r2SCAN+rVV10 predicts that the (031) surface of B2O3NH3 (space group P21) has a surface energy of 0.19 J/m2. Boltzmann equation in PET-MAD, on a structure that the potential relaxed and DFT didn't gives zinc-blende magnesium selenide (temperature: 300, grain: 20) a share of the lattice thermal conductivity that is tunnelling between modes at 300 K by the Boltzmann equation in a learned potential of 1.03 %, a share of the heat-carrying phonons' scattering that is by four-phonon collisions at 300 K by the Boltzmann equation in a learned potential of 15.6 %, a free path beyond which half of the heat is carried at 300 K by the Boltzmann equation in a learned potential of 82.1 nm, a lattice thermal conductivity along a at 300 K by the Boltzmann equation in a learned potential of 24.75 W/(m K), a lattice thermal conductivity along b at 300 K by the Boltzmann equation in a learned potential of 24.75 W/(m K) and a lattice thermal conductivity along c at 300 K by the Boltzmann equation in a learned potential of 24.75 W/(m K). r2SCAN predicts that a (010)-oriented surface of Nb$_{6}$Si$_{5}$ (space group Ibam) has a work function of 4.39 eV. HSE06 gives Al$_{2}$Si$_{2}$O$_{7}$ (space group P2$_{1}$/c) a calculated least direct gap of 7.12 eV. r2SCAN+rVV10 gives IrTa$_{9}$Sb$_{2}$ (space group P$\bar{3}$c1) a formation energy of -0.24 eV/atom. r2SCAN gives Li14Mg4Cd2ZnSi7Te28 (space group Cm) a shear modulus of 12 GPa and a Young's modulus of 31 GPa. r2SCAN+rVV10 gives Al$_{4}$InAs$_{5}$ (space group I$\bar{4}$m2) a net magnetic moment of 0.00 μB/atom. Meep, on r2SCAN with the gap of HSE06 predicts that BaCa2SbN (space group P63/mmc) has a wire-grid extinction ratio at 248 nm of 31.5 dB and a wire-grid transmittance at 248 nm of 45 %.